[HSE06 with spin–orbit coupling] BaGaTaO5 in C2/c, No. 15, valence-band holes: 300 K Seebeck coefficient when doped to 1e+18 carriers per cubic centimeter = 708 μV K⁻¹, 300 K Seebeck coefficient when doped to 1e+19 carriers per cubic centimeter = 510 μV K⁻¹, 300 K Seebeck coefficient when doped to 1e+20 carriers per cubic centimeter = 313 μV K⁻¹, 300 K Seebeck coefficient when doped to 1e+21 carriers per cubic centimeter = 124 μV K⁻¹
[HSE06 with spin–orbit coupling] K2Au2P2Se6 in C2/m, No. 12, conduction electrons: 300 K Seebeck coefficient when doped to 1e+18 carriers per cubic centimeter = -426 μV K⁻¹, 300 K Seebeck coefficient when doped to 1e+19 carriers per cubic centimeter = -234 μV K⁻¹, 300 K Seebeck coefficient when doped to 1e+20 carriers per cubic centimeter = -85 μV K⁻¹, 300 K Seebeck coefficient when doped to 1e+21 carriers per cubic centimeter = -25 μV K⁻¹
[r2SCAN with spin–orbit coupling] K2PdH4 in I4/mmm, No. 139, conduction electrons: 300 K Seebeck coefficient when doped to 1e+18 carriers per cubic centimeter = -498 μV K⁻¹, 300 K Seebeck coefficient when doped to 1e+19 carriers per cubic centimeter = -302 μV K⁻¹, 300 K Seebeck coefficient when doped to 1e+20 carriers per cubic centimeter = -137 μV K⁻¹, 300 K Seebeck coefficient when doped to 1e+21 carriers per cubic centimeter = -53 μV K⁻¹
[HSE06 with spin–orbit coupling] LiSrSbS3 in P21/c, No. 14, conduction electrons: 300 K Seebeck coefficient when doped to 1e+18 carriers per cubic centimeter = -410 μV K⁻¹, 300 K Seebeck coefficient when doped to 1e+19 carriers per cubic centimeter = -219 μV K⁻¹, 300 K Seebeck coefficient when doped to 1e+20 carriers per cubic centimeter = -76 μV K⁻¹, 300 K Seebeck coefficient when doped to 1e+21 carriers per cubic centimeter = -21 μV K⁻¹
[HSE06 with spin–orbit coupling] calcium monoaluminate in P63, No. 173, valence-band holes: 300 K Seebeck coefficient when doped to 1e+18 carriers per cubic centimeter = 640 μV K⁻¹, 300 K Seebeck coefficient when doped to 1e+19 carriers per cubic centimeter = 442 μV K⁻¹, 300 K Seebeck coefficient when doped to 1e+20 carriers per cubic centimeter = 248 μV K⁻¹, 300 K Seebeck coefficient when doped to 1e+21 carriers per cubic centimeter = 77 μV K⁻¹
[HSE06 with spin–orbit coupling] Ca2ZrTiGe2O10 in P-1, No. 2, conduction electrons: 300 K Seebeck coefficient when doped to 1e+18 carriers per cubic centimeter = -610 μV K⁻¹, 300 K Seebeck coefficient when doped to 1e+19 carriers per cubic centimeter = -413 μV K⁻¹, 300 K Seebeck coefficient when doped to 1e+20 carriers per cubic centimeter = -231 μV K⁻¹, 300 K Seebeck coefficient when doped to 1e+21 carriers per cubic centimeter = -94 μV K⁻¹
[r2SCAN with spin–orbit coupling] CaBi3O6 in R-3, No. 148, valence-band holes (remark: The undoped crystal's own electrons and holes change the coefficient by 10 μV/K or more up to 10²¹ per cm³ at 300 K, up to 10²¹ at 600 K and up to 10²¹ at 900 K, and the second set's often at heavier doping and lower temperature too. Those values hang on the overlap, and on giving electrons and holes the same relaxation time. r2SCAN can close a real gap. HSE06 gives these bands no gap): 300 K Seebeck coefficient when doped to 1e+18 carriers per cubic centimeter = 10 μV K⁻¹, 300 K Seebeck coefficient when doped to 1e+19 carriers per cubic centimeter = 10 μV K⁻¹, 300 K Seebeck coefficient when doped to 1e+20 carriers per cubic centimeter = 9 μV K⁻¹, 300 K Seebeck coefficient when doped to 1e+21 carriers per cubic centimeter = 4 μV K⁻¹
[r2SCAN with spin–orbit coupling] ZnAl2Te3Se in P1, No. 1, conduction electrons: 300 K Seebeck coefficient when doped to 1e+18 carriers per cubic centimeter = -324 μV K⁻¹, 300 K Seebeck coefficient when doped to 1e+19 carriers per cubic centimeter = -152 μV K⁻¹, 300 K Seebeck coefficient when doped to 1e+20 carriers per cubic centimeter = -69 μV K⁻¹, 300 K Seebeck coefficient when doped to 1e+21 carriers per cubic centimeter = -38 μV K⁻¹
[r2SCAN with spin–orbit coupling] Cs3GeF7 in P4/mbm, No. 127, valence-band holes: 300 K Seebeck coefficient when doped to 1e+18 carriers per cubic centimeter = 799 μV K⁻¹, 300 K Seebeck coefficient when doped to 1e+19 carriers per cubic centimeter = 600 μV K⁻¹, 300 K Seebeck coefficient when doped to 1e+20 carriers per cubic centimeter = 402 μV K⁻¹, 300 K Seebeck coefficient when doped to 1e+21 carriers per cubic centimeter = 200 μV K⁻¹
[HSE06 with spin–orbit coupling] KC3O5N4H in P-1, No. 2, conduction electrons (remark: The electrons are so heavy that they may hop rather than move in bands, which the calculation assumes): 300 K Seebeck coefficient when doped to 1e+18 carriers per cubic centimeter = -749 μV K⁻¹, 300 K Seebeck coefficient when doped to 1e+19 carriers per cubic centimeter = -550 μV K⁻¹, 300 K Seebeck coefficient when doped to 1e+20 carriers per cubic centimeter = -352 μV K⁻¹, 300 K Seebeck coefficient when doped to 1e+21 carriers per cubic centimeter = -157 μV K⁻¹
[HSE06 with spin–orbit coupling] beryllium selenide in P42/mnm, No. 136, conduction electrons: 300 K Seebeck coefficient when doped to 1e+18 carriers per cubic centimeter = -448 μV K⁻¹, 300 K Seebeck coefficient when doped to 1e+19 carriers per cubic centimeter = -254 μV K⁻¹, 300 K Seebeck coefficient when doped to 1e+20 carriers per cubic centimeter = -92 μV K⁻¹, 300 K Seebeck coefficient when doped to 1e+21 carriers per cubic centimeter = -30 μV K⁻¹
[r2SCAN with spin–orbit coupling] SrAl2Se4 in Cccm, holes: 300 K Seebeck coefficient when doped to 1e+18 carriers per cubic centimeter = 623 μV K⁻¹, 300 K Seebeck coefficient when doped to 1e+19 carriers per cubic centimeter = 426 μV K⁻¹, 300 K Seebeck coefficient when doped to 1e+20 carriers per cubic centimeter = 233 μV K⁻¹, 300 K Seebeck coefficient when doped to 1e+21 carriers per cubic centimeter = 71 μV K⁻¹
[HSE06 with spin–orbit coupling] yttrium oxytungstate in P2/c, No. 13, conduction electrons (remark: The electrons are so heavy that they may hop rather than move in bands, which the calculation assumes): 300 K Seebeck coefficient when doped to 1e+18 carriers per cubic centimeter = -758 μV K⁻¹, 300 K Seebeck coefficient when doped to 1e+19 carriers per cubic centimeter = -560 μV K⁻¹, 300 K Seebeck coefficient when doped to 1e+20 carriers per cubic centimeter = -362 μV K⁻¹, 300 K Seebeck coefficient when doped to 1e+21 carriers per cubic centimeter = -166 μV K⁻¹
[r2SCAN with spin–orbit coupling] Cu2C3N3H3I2 in Cmc21, No. 36, valence-band holes (remark: The undoped crystal's own electrons and holes change the coefficient by 10 μV/K or more up to 10¹⁹ per cm³ at 900 K, and the second set's often at heavier doping and lower temperature too. Those values hang on the gap, and on giving electrons and holes the same relaxation time. r2SCAN usually makes a gap too narrow. HSE06 gives these bands a gap of 2.00 eV): 300 K Seebeck coefficient when doped to 1e+18 carriers per cubic centimeter = 635 μV K⁻¹, 300 K Seebeck coefficient when doped to 1e+19 carriers per cubic centimeter = 438 μV K⁻¹, 300 K Seebeck coefficient when doped to 1e+20 carriers per cubic centimeter = 246 μV K⁻¹, 300 K Seebeck coefficient when doped to 1e+21 carriers per cubic centimeter = 88 μV K⁻¹
[HSE06 with spin–orbit coupling] L21 Ru2TiSi, valence-band holes: 300 K Seebeck coefficient when doped to 1e+18 carriers per cubic centimeter = 391 μV K⁻¹, 300 K Seebeck coefficient when doped to 1e+19 carriers per cubic centimeter = 206 μV K⁻¹, 300 K Seebeck coefficient when doped to 1e+20 carriers per cubic centimeter = 75 μV K⁻¹
[r2SCAN with spin–orbit coupling] ilmenite-type CuVO3 in R-3, No. 148, conduction electrons (remark: The undoped crystal's own electrons and holes change the coefficient by 10 μV/K or more up to 10¹⁹ per cm³ at 600 K and up to 10²⁰ at 900 K, and the second set's often at heavier doping and lower temperature too. Those values hang on the gap, and on giving electrons and holes the same relaxation time. r2SCAN usually makes a gap too narrow. HSE06 gives these bands a gap of 1.43 eV): 300 K Seebeck coefficient when doped to 1e+18 carriers per cubic centimeter = -746 μV K⁻¹, 300 K Seebeck coefficient when doped to 1e+19 carriers per cubic centimeter = -548 μV K⁻¹, 300 K Seebeck coefficient when doped to 1e+20 carriers per cubic centimeter = -351 μV K⁻¹, 300 K Seebeck coefficient when doped to 1e+21 carriers per cubic centimeter = -168 μV K⁻¹
[HSE06 with spin–orbit coupling] magnesium boronitride in P4/mmm, No. 123, valence-band holes: 300 K Seebeck coefficient when doped to 1e+18 carriers per cubic centimeter = 700 μV K⁻¹, 300 K Seebeck coefficient when doped to 1e+19 carriers per cubic centimeter = 502 μV K⁻¹, 300 K Seebeck coefficient when doped to 1e+20 carriers per cubic centimeter = 304 μV K⁻¹, 300 K Seebeck coefficient when doped to 1e+21 carriers per cubic centimeter = 115 μV K⁻¹
[HSE06 with spin–orbit coupling] CuSbAs2 in I-42d, No. 122, conduction electrons: 300 K Seebeck coefficient when doped to 1e+18 carriers per cubic centimeter = -15 μV K⁻¹, 300 K Seebeck coefficient when doped to 1e+19 carriers per cubic centimeter = -43 μV K⁻¹, 300 K Seebeck coefficient when doped to 1e+20 carriers per cubic centimeter = -90 μV K⁻¹, 300 K Seebeck coefficient when doped to 1e+21 carriers per cubic centimeter = -37 μV K⁻¹
[r2SCAN with spin–orbit coupling] BaGeOF4 in Pbcm, electrons: 300 K Seebeck coefficient when doped to 1e+18 carriers per cubic centimeter = -423 μV K⁻¹, 300 K Seebeck coefficient when doped to 1e+19 carriers per cubic centimeter = -231 μV K⁻¹, 300 K Seebeck coefficient when doped to 1e+20 carriers per cubic centimeter = -79 μV K⁻¹
[HSE06 with spin–orbit coupling] AgIn(SeO4)2 in C2/m, No. 12, valence-band holes (remark: The holes are so heavy that they may hop rather than move in bands, which the calculation assumes): 300 K Seebeck coefficient when doped to 1e+18 carriers per cubic centimeter = 753 μV K⁻¹, 300 K Seebeck coefficient when doped to 1e+19 carriers per cubic centimeter = 555 μV K⁻¹, 300 K Seebeck coefficient when doped to 1e+20 carriers per cubic centimeter = 356 μV K⁻¹, 300 K Seebeck coefficient when doped to 1e+21 carriers per cubic centimeter = 155 μV K⁻¹
[r2SCAN with spin–orbit coupling] Ba5Ta2O9(O2) in C2/c, No. 15, valence-band holes: 300 K Seebeck coefficient when doped to 1e+18 carriers per cubic centimeter = 660 μV K⁻¹, 300 K Seebeck coefficient when doped to 1e+19 carriers per cubic centimeter = 462 μV K⁻¹, 300 K Seebeck coefficient when doped to 1e+20 carriers per cubic centimeter = 263 μV K⁻¹, 300 K Seebeck coefficient when doped to 1e+21 carriers per cubic centimeter = 73 μV K⁻¹
[r2SCAN with spin–orbit coupling] SrAg2Se2 in P-3m1, No. 164, valence-band holes (remark: The undoped crystal's own electrons and holes change the coefficient by 10 μV/K or more up to 10¹⁸ per cm³ at 900 K, and the second set's often at heavier doping and lower temperature too. Those values hang on the gap, and on giving electrons and holes the same relaxation time. r2SCAN usually makes a gap too narrow. HSE06 gives these bands a gap of 1.39 eV): 300 K Seebeck coefficient when doped to 1e+18 carriers per cubic centimeter = 444 μV K⁻¹, 300 K Seebeck coefficient when doped to 1e+19 carriers per cubic centimeter = 264 μV K⁻¹, 300 K Seebeck coefficient when doped to 1e+20 carriers per cubic centimeter = 152 μV K⁻¹, 300 K Seebeck coefficient when doped to 1e+21 carriers per cubic centimeter = 64 μV K⁻¹
[r2SCAN with spin–orbit coupling] RbZn4P3 in P4/mmm, holes (remark: The undoped crystal's own electrons and holes change the coefficient by 10 μV/K or more up to 10¹⁹ per cm³ at 600 K and up to 10²⁰ at 900 K, and the second set's often at heavier doping and lower temperature too. Those values, of which some even have their sign reversed, hang on the gap, and on giving electrons and holes the same relaxation time. r2SCAN usually makes a gap too narrow. HSE06 gives these bands a gap of 0.96 eV): 300 K Seebeck coefficient when doped to 1e+18 carriers per cubic centimeter = 597 μV K⁻¹, 300 K Seebeck coefficient when doped to 1e+19 carriers per cubic centimeter = 400 μV K⁻¹, 300 K Seebeck coefficient when doped to 1e+20 carriers per cubic centimeter = 209 μV K⁻¹, 300 K Seebeck coefficient when doped to 1e+21 carriers per cubic centimeter = 58 μV K⁻¹
[r2SCAN with spin–orbit coupling] GaAlP2 in P-4m2, No. 115, conduction electrons: 300 K Seebeck coefficient when doped to 1e+18 carriers per cubic centimeter = -512 μV K⁻¹, 300 K Seebeck coefficient when doped to 1e+19 carriers per cubic centimeter = -318 μV K⁻¹, 300 K Seebeck coefficient when doped to 1e+20 carriers per cubic centimeter = -146 μV K⁻¹, 300 K Seebeck coefficient when doped to 1e+21 carriers per cubic centimeter = -44 μV K⁻¹